Simulation summary

magnesium zinc oxide (Mg5ZnO6) [C2/m, No. 12], (010) biaxial strain, ε_∥ = +1.5%, ε_⊥ = 0
functional: DFT-PBE
energy relative to the unstrained cell: 4.741 meV/atom
mean in-plane stress, positive in tension: 5.432 GPa

cadmium zinc sulfide (CdZnS2) [P3m1, No. 156], +2% axial strain in the [11-20] direction
functional: DFT-PBEsol
computed smallest direct gap: 1.141 eV

Al4PAs3 [Pmm2]
functional: DFT-r2SCAN
volume: 22.2 Å³/atom

Pt4GeV [P-6m2, No. 187]
functional: DFT-r2SCAN
volume: 15.1 Å³/atom

scandium indium gallium oxide (Sc2InGaO6) [R3, No. 146]
functional: GLLB-SC
electron effective mass: 0.50 m_e

lanthanum yttrium titanium oxide (LaYTi2O6) [P4/mmm, No. 123], external pressure of 9 GPa
functional: DFT-PBEsol
density of states within about 0.2 eV of the Fermi level: 0.370 states/eV per atom

Hf2Cd intermetallic [I4/mmm, No. 139]
functional: DFT-PBEsol
density of states within about 0.2 eV of the Fermi level: 0.677 states/eV per atom
mean Fermi velocity: 3.338 10⁵ m/s

yttrium niobate [P-4m2, No. 115]
functional: DFT-PBEsol
lowest optical phonon at the zone centre (negative if imaginary): -193.4 cm⁻¹

PdAuAg2 intermetallic [Pmm2, No. 25], -1% biaxial strain parallel to (001)
functional: DFT-PBEsol
volume: 16.0 Å³/atom

tungsten ditelluride, atomically thin sheet, +4% in-plane uniaxial strain perpendicular to the shortest lattice vector
functional: DFT-PBE
density of states within about 0.2 eV of the Fermi level: 0.233 states/eV per atom
energy relative to the unstrained cell: 18.04 meV/atom
uniaxial stress, positive in tension: 3.650 N/m

lithium vanadium chromium oxide (Li2VCrO4) [C2/m, No. 12], -3% axial strain in the [001] direction
functional: DFT-PBE
largest spin moment on one atom: 2.521 μB
energy relative to the unstrained cell: 5.813 meV/atom
uniaxial stress, positive in tension: -6.719 GPa

MoNbS3Se [P3m1, No. 156], +1.2% biaxial strain parallel to (0001)
functional: PBE+D3(BJ)
density of states within about 0.2 eV of the Fermi level: 0.461 states/eV per atom
energy relative to the unstrained cell: 3.633 meV/atom
mean in-plane stress, positive in tension: 2.800 GPa